First-principles data

the gas-phase reaction TiCp(OMe)3 + HF → TiCpF(OMe)2 + MeOH was studied in ωB97M-V//PBE0-D3(BJ) (remark: not checked against measurements), where its ΔH_rxn at 298 K equals -49.0 kJ/mol, its reaction free energy at 298 K and 1 bar equals -53 kJ/mol, its reaction free energy at 500 K and 1 bar equals -57 kJ/mol and its reaction free energy at 700 K and 1 bar equals -61 kJ/mol.
Within rev-vdW-DF2//r²SCAN+rVV10, the reaction [C6H6N]* + Ru(cymene)(chd) → [C6H6N]Ru(cymene)* + chd (Ru(cymene)(chd) = (1,3-cyclohexadiene)(p-cymene)ruthenium) at a full inhibitor layer of aniline (bound by aniline → C6H6N* + ½ H2; 1.9 per nm²), less one molecule per cell, on clean Ru(0001) surface (in-plane cell area 1.57 nm²) (remark: not checked against measurements; crowded by its periodic images; from a constrained structure, not a true saddle) is found to have an ETS − EIS, with the adsorbed state as initial state (IS) of 1.68 eV.
the surface dissociation step CHNH2* + * → CHNH* + H* on Co/Si-terminated CoSi(100) was studied in r²SCAN+rVV10//rev-vdW-DF2 (remark: the same calculation in rev-vdW-DF2 missed its lab check; the slab's lower magnetic state isn't used), where its forward activation barrier from the adsorbed reactant equals 1.20 eV.
CO* dissociation to C* and O* on the Ir(211) surface in the presence of preadsorbed oxygen (3.7 atoms/nm²) (slab cell with a surface area of 1.09 nm²) was studied in optB88-vdW//rev-vdW-DF2 (remark: not checked against measurements), where its ΔE of reaction with adsorbates at infinite separation equals 2.11 eV.
Within GGA-PBEsol, TiO2 in the rutile structure with 4 Ta in place of Ti and 1 vacant Ti site for every 12 formula units (space group P1, fully optimized lattice, most stable atomic arrangement found) (remark: not checked against measurements; the rutile cell can't hold a distortion that may lower it) is found to have a lowest Γ-point optical phonon frequency (35-atom cell, no LO-TO splitting) of 26 1/cm and a maximum optical phonon frequency at Γ (35-atom cell, LO–TO splitting neglected) of 947 1/cm.
RhSi thermal ALD with sequential RhF6 and Si3H8 pulses on Si-terminated RhSi(011) (MnP-type cell with b < a < c) (doses: 10 Pa for 2 s then 100 Pa for 10 s, with 5 s purges) was studied in a mean-field microkinetic model on RPBE//rev-vdW-DF2 (worse than guessing on published processes) (remark: this model missed its lab check; some by-products' volatility is assumed; saturation is unsure, as dense layers rebuild the surface; etching; that may be false, as this functional puts deposition too far uphill; the amount may depend on the film's assumed reach; etching may be this functional's error), where its net Rh atom uptake per ALD cycle at 400 °C equals -7.5 atoms/nm² and its net Si atom uptake per ALD cycle at 400 °C equals -7.5 atoms/nm².
Within HISS, fluorine replacing oxygen neighboring the hydrogen interstitial (F_O–H_i) in monoclinic hafnium oxide (No. 14) (oxygen site having 3 hafnium neighbours, mean distance 2.08 Å, excess of spin-up over spin-down worth 1 μB at charge -1 and 0 μB at charge -2, charge -2 relaxed to a metastable form) (remark: one charge is never the lowest (negative U); such values missed their lab check) is found to have a relaxation energy in charge state -1, from the equilibrium geometry of charge state -2 of 0.94 eV, a Huang–Rhys factor for lattice relaxation after the charge-state change -2 → -1, evaluated in charge state -1 of 27, an effective phonon energy ħΩ in charge state -1, along the -1/-2 configuration coordinate of 28 meV and an effective phonon energy ħΩ in charge state -2, along the -1/-2 configuration coordinate of 28 meV.
One H2O molecule in a-SiO2 with OH:Si = 1:6 (Si36O75H6 cell) (most stable site in a single supercell, center 1.99 Å from the nearest unperturbed host atom, shortest guest–host distance d(O–H) = 1.74 Å) was studied in PBE0-D3(BJ) on r²SCAN+rVV10 geometries (remark: not checked against measurements; the glass is a bond-switching model), where its E_sol (vs. free gas, < 0 if bound) equals -0.69 eV.
a single Rh adatom at a close-packed step of Cu(100) was studied in transition-state theory on r²SCAN+rVV10 (remark: this method missed its lab check on barriers; the adatom is metastable, as it's lower once it enters or rearranges the surface), where its hopping rate per path along the step edge, at its foot, at 25 °C equals 17000 s⁻¹, its hopping rate per path along the step edge, at its foot, at 100 °C equals 810000 s⁻¹, its hopping rate per path along the step edge, at its foot, at 250 °C equals 6.4e+07 s⁻¹ and its hopping rate per path along the step edge, at its foot, at 400 °C equals 7.3e+08 s⁻¹.
One CO molecule in organosilicate glass (SiCOH) with CH3/Si = 1/3 (Si30C10O55H30 model) (bottleneck aperture in one simulation box, ringed by 12 Si and 12 O atoms, centered 1.68 Å from the closest atom of the empty glass, 2.33 Å O-to-H closest contact) was studied in transition-state theory on r²SCAN+rVV10 (remark: not checked against measurements; the glass is a bond-switching model; uncertain by an order of magnitude or more; a real film may be far more permeable), where its log₁₀[P/(mol m⁻¹ s⁻¹ Pa⁻¹)] (that cell, dilute gas, 25 °C) equals -21.0, its log₁₀[P/(mol m⁻¹ s⁻¹ Pa⁻¹)] (that cell, dilute gas, 200 °C) equals -18.9 and its log₁₀[P/(mol m⁻¹ s⁻¹ Pa⁻¹)] (that cell, dilute gas, 400 °C) equals -17.7.
An In atom (bonded to 5 O; 3.48 Å from the defect) at interstitial H (charge -1; as H on metal; nearest metals Ga at 1.8 Å, In at 2.0 Å, In at 2.7 Å, In at 3.0 Å and Ga at 3.0 Å) in non-crystalline In–Ga–Zn oxide with [In]:[Ga]:[Zn] = 2:2:1 was studied in LAK on r²SCAN geometries (remark: such values missed their lab check, which had only other elements; a learned potential made the glass; usually not the lowest form at this charge), where its ¹¹⁵In nuclear quadrupole coupling constant (C_Q) equals 125 MHz.
Within r²SCAN, substitutional F on the O site in amorphous In-Zn-O (In:Zn = 5:1) (charge +1, as a fluoride ion, with F bonded to In at 2.22 Å, In at 2.23 Å, In at 2.38 Å, In at 2.47 Å) (remark: a learned potential made the glass) is found to have a highest harmonic LVM wavenumber of the defect in a rigid host of 405 1/cm and a net charge on that F (Bader partitioning) of -0.81 e.
Within rev-vdW-DF2, one potassium atom on an unsupported, defect-free monolayer of 1H-NbS2 (relaxed adsorption geometry) is found to have a Bader charge of K of 0.88 e, a Hirshfeld spin moment of K of 0.00 μ_B, a total magnetic moment of 0 μ_B and a nearest-neighbor K–S distance of 3.06 Å.
a free-standing (011) film of 4 cation layers cut from polar orthorhombic (Pca21) Hf0.5Zr0.5O2 (polar axis c, Hf and Zr in alternate planes, 1×2 cell, with 1 × (O²⁻ added on the positive face and O²⁻ taken off on the negative face) per 75 Å² cell, faces named by its polarization as cut) was studied in r²SCAN on r²SCAN+rVV10 geometries (remark: not checked against measurements), where its E_rel of the parent crystal (reference: bulk monoclinic P21/c) equals 54.6 meV per cation.
Within HSE06-D3//r²SCAN+rVV10, Hf(NEtMe)4 adsorbed on Si(100)-(2×1), with one NH2 and one H on each dimer, and every NH2 on the same side of the row (associative (non-dissociative) adsorption at 0.42 nm⁻²) (remark: not checked against measurements) is found to have an adsorption energy, defined as E(adsorbate/surface) − E(surface) − E(free adsorbate) of -0.97 eV.
Within r²SCAN, TiN (Fm-3m) (in tension along [221], other stresses relaxed) is found to have a true stress at 1% elongation of 4.64 GPa, a true stress at 2.5% elongation of 11.3 GPa, a true stress at 5% elongation of 21.6 GPa, a true stress at 7.5% elongation of 30.9 GPa, a true stress at 10% elongation of 38.9 GPa and a true stress at 12.5% elongation of 45.5 GPa.